α-cristobalite SiO2(101) with 4.9 Q³ silanols/nm², C atom (in C12H15HfO; bonded to H, 2 C and Hf; one of 8 alike) of the adsorbed product of the step O-Hf(MeCp)2(OMe)* + H2O + H2O → O-Hf(MeCp)2(OH)* + MeOH + H2O (earlier: Hf(MeCp)2Me(OMe) binds at O-H and loses Me as CH4), θ = 0.61 nm⁻² by HSE06 ΔSCF on r2SCAN+rVV10 geometries (remark: not checked against measurements; the product may have lower forms) → core-level C 1s binding-energy shift (relative to C bonded to H, 2 C and Hf in gaseous Hf(MeCp)2Me(OMe), 1.42, 1.42 and 2.50 Å from its heavy neighbours) 0.49 eV
bare (0001)-oriented ruthenium surface, C atom (in C14H16Ru; bonded to 2 H and 2 C; one of 2 alike) of reacted Ru(EtCp)2 (split into C14H16Ru (on Ru) and 2 × H (on Ru)), θ = 0.99 nm⁻² by r2SCAN ΔSCF on r2SCAN+rVV10 geometries (remark: not checked against measurements; other products may be lower; the hole is probably overscreened in this small cell; a charge-transfer final state, so the main line may lie higher) → core-level C 1s binding-energy shift (relative to C bonded to 2 H and 2 C in gaseous Ru(EtCp)2, after adding the adsorbate-free surface's work function) 0.28 eV, final-state (screening) part of the C 1s shift (relative to C bonded to 2 H and 2 C in gaseous Ru(EtCp)2, after adding the adsorbate-free surface's work function) -1.39 eV
(OH + H)/Si(100)-(2×1) (one pair per dimer, all OH on one side of the row), C atom (in C2H6N; bonded to 3 H and N; one of 2 alike) of reacted Sn(NMe2)4 (split into C6H19N3Sn (with H from the slab, on Si) and C2H6N (on Si)), θ = 0.85 nm⁻² by r2SCAN ΔSCF on r2SCAN+rVV10 geometries (remark: not checked against measurements; other products may be lower) → C 1s BE shift vs. C bonded to 3 H and N in Sn(NMe2)4(g) -0.99 eV, initial-state contribution to the C 1s core-level shift relative to C bonded to 3 H and N in gas-phase Sn(NMe2)4 0.68 eV, final-state (screening) part of the C 1s shift (relative to C bonded to 3 H and N in gaseous Sn(NMe2)4) -1.67 eV
hydroxylated (-111) face of monoclinic-phase HfO2 bearing 2.3 terminal and 2.3 bridging OH groups per square nanometer, C atom (in C2F3O2; bonded to 2 O and C) of reacted CF3COOH (split into C2F3O2 (on Hf) and H (on O)), θ = 0.76 nm⁻² by r2SCAN ΔSCF on r2SCAN+rVV10 geometries (remark: not checked against measurements; other products may be lower; less sure, as electrons probably drifted into a level that the hole pulls down) → C 1s core-level shift (CLS) from the line of C with bonds to 2 O and to C in gas-phase CF3COOH -2.10 eV, relaxation contribution to the C 1s chemical shift, referenced to carbon bonded to 2 O and one C in the free CF3COOH molecule -2.01 eV